DFT results

compound  symmetry  system  theory  remark  result  measured
PbFCl-type CaHBr  -  under biaxial strain of -1% in the (001) plane  HSE06 hybrid DFT  -  theoretical bandgap energy 5.14 eV  -
ordered YRe2Si0.5Ge0.5C  Amm2  -  SCAN  -  theoretical bandgap energy 0.00 eV  -
D023 Pd3Tl  -  +1.5% equibiaxial strain in (110), other strain components zero  DFT-LDA  -  theoretical bandgap energy 0.00 eV  -
Sr2HgB2O6  R-3m  -  LAK  -  theoretical direct gap Eg,dir 2.082 eV  -
WMoSSe3  Cm  -  PBE+D3(BJ)  -  static dielectric constant ε0 13.9  -
Pb6S5Se  P-6m2  -  r2SCAN meta-GGA  -  enthalpy of formation -0.58 eV per atom  -
Ga3SeS2  C2/m  under biaxial strain of +0.8% in the (010) plane  DFT-LDA  -  theoretical bandgap energy 1.06 eV  -
CuAlS2  Pmn21  -  DFT (PBE)  -  enthalpy of formation -0.73 eV per atom  -
ordered Hf0.25Zr0.5Ti0.25O2  Pm  under biaxial strain of +1.2% in the (001) plane  DFT (PBEsol)  doubtful  harmonic mean of the directional hole effective masses 1.676 m_e  -
lanthanum tin tantalum oxide LaSn2TaO6  C2/m  -  DFT (PBEsol)  -  ⟨d⟩ from the Sn site to its 4 NNs 2.327 Å  -
Au-Cu-Sn compound AuCu2Sn  F-43m  -  DFT (PBE)  -  density ρ 11.07 g/cm³; mean nearest-neighbour distance 2.784 Å; a 6.429 Å; ⟨d⟩ from the Sn site to its 8 NNs 2.784 Å  -
wurtzite CdSe  P63mc  -  HSE06@PBE  -  theoretical direct gap Eg,dir 1.302 eV  band gap = 1.74 eV (hexagonal)
ScB6N7  Fmm2  lattice fixed to that of AlB6N7  PBE+D3(BJ)  -  me* 0.73 m_e  -
MoSSe  P-6m2  under biaxial strain of -1% in the (0001) plane  GLLB-SC  -  theoretical direct gap Eg,dir 1.336 eV  -
ordered Na0.25Li0.75H  Pmmm  under biaxial strain of -0.75% in the (100) plane  DFT (PBE)  -  harmonic mean of the directional hole effective masses 0.668 m_e; total energy per atom referenced to zero strain 0.434 meV atom⁻¹; mean in-plane stress (negative in compression) -0.671 GPa  -
ordered Sc0.25In0.75N  Pm-3m  -  PET-MAD-S 1.6 (machine-learned potential)  -  lowest Γ-point phonon frequency excluding acoustic modes (imaginary reported as negative) 129.0 1/cm  -
ZrTiS4  P-3m1  -2.4% biaxial strain in the (0001) plane  PBE+D3(BJ)  -  lowest Γ-point phonon frequency excluding acoustic modes (imaginary reported as negative) 42.13 1/cm  -
cubic K2PtBr6  -  under biaxial strain of -1.5% in the (001) plane  DFT-LDA  -  density ρ 5.083 g/cm³; mean nearest-neighbour distance 2.679 Å; distance from bromine to the closest atom in its first coordination shell 2.449 Å; maximum first-shell bond length around bromine 2.454 Å; out-of-plane strain normal to (001) 1.703 %  unstrained K2PtBr6 (Fm-3m): density = 4.66 g/cm³ (297 K)
ordered Nb0.25Ta0.75Si  Pmmm  at p = 10 GPa  DFT (PBEsol)  -  mean atomic volume 14.7 Å^3/atom  -
titanium nitride TiN  -  under biaxial strain of +1.5% in the (110) plane  MEAM (force field)  -  total energy per atom referenced to zero strain 7.881 meV atom⁻¹; mean in-plane stress (negative in compression) 8.593 GPa  -
ZrGeSi4N8  Pm  under biaxial strain of -2.4% in the (001) plane  DFT (PBE)  -  maximum first-shell bond length around nitrogen 1.879 Å; out-of-plane strain normal to (001) 1.758 %  -
Be-Cd compound BeCd2  Amm2  -  DFT (PBE)  -  mean atomic volume 19.3 Å^3/atom  -
Lu-In compound LuIn3  Pm-3m  -  PBE+D3  doubtful  average Fermi velocity 7.537 10⁵ m/s  -
ordered InP0.8As0.2  I-4m2  -  WC  -  enthalpy of formation -0.19 eV per atom  -